formula, method, remark, segregation energy referenced to the identical defect in bulk TaN (negative values favor segregation) [eV]
H_i migration along the (10-12) twin boundary of WC-structure TaN, RPBE, not checked against measurements, -1.22